Computed values

rev-vdW-DF2 predicts that the reaction CH2C(O)CHC(CH)O* + O* → CH2C(O)CHC(C)O* + OH* on Rh(211) (remark: this method missed its lab check) has a reaction barrier referenced to the separately adsorbed reactants of 1.43 eV. rev-vdW-DF2 predicts that the reaction of adsorbed cyclo[C(CCH2)CHCH(O)CHCH] with adsorbed O to adsorbed cyclo[C(CCH)CHCH(O)CHCH] and OH on Ru(10-11) (remark: this method missed its lab check) has a reaction barrier referenced to the separately adsorbed reactants of 1.35 eV. rev-vdW-DF2 predicts that the reaction NH3* + Br* → NH2* + HBr* on the Mo(321) surface (remark: this method missed its lab check; only an estimate, as no saddle converged) has a reaction barrier referenced to the separately adsorbed reactants of 1.59 eV. rev-vdW-DF2 gives the reaction Me-amd* + NH3* → HMe-amd* + NH2* on Ir(111) (HMe-amd: N,N'-dimethylacetamidine, Me-amd: N,N'-dimethylacetamidinate) (remark: this method missed its lab check) a reaction barrier referenced to the separately adsorbed reactants of 0.85 eV. optB88-vdW//rev-vdW-DF2 predicts that the surface reaction AlH(CH3)2Br* + TiBr3* ⟶ Al(CH3)2Br* + TiHBr3* on the Al-terminated Al3Ti(110) slab (remark: the same calculation in rev-vdW-DF2 missed its lab check; the program warned about an electronic state; the path may rise further; only an estimate, as no saddle converged; further bonds break past the saddle) has a reaction barrier referenced to the separately adsorbed reactants of 0.59 eV. optB88-vdW//rev-vdW-DF2 predicts that the reaction cyclo[CH2CHCHCHCHCHCHCH]* + O* → cyclo[CHCHCHCHCHCHCHCH]* + OH* on Cu(111) (remark: the same calculation in rev-vdW-DF2 missed its lab check) has a reaction barrier referenced to the separately adsorbed reactants of 0.48 eV. r2SCAN+rVV10//rev-vdW-DF2 gives the reaction Co(iPr-amd)* + O* → Co(CH3CH(CH2)NC(CH3)NCH(CH3)CH3)* + OH* on Co(0001) (iPr-amd: N,N'-diisopropylacetamidinate) (remark: the same calculation in rev-vdW-DF2 missed its lab check; its magnetic state may differ from rev-vdW-DF2's) a reaction barrier referenced to the separately adsorbed reactants of 1.24 eV. optB88-vdW//rev-vdW-DF2 gives the reaction Ti(N(CH3)2)4* + H* → Ti(N(CH3)2)3* + HN(CH3)2* on Al-terminated γ-TiAl(110) (remark: the same calculation in rev-vdW-DF2 missed its lab check; a lower path, on which other bonds change too, may exist) a reaction barrier referenced to the separately adsorbed reactants of 1.68 eV.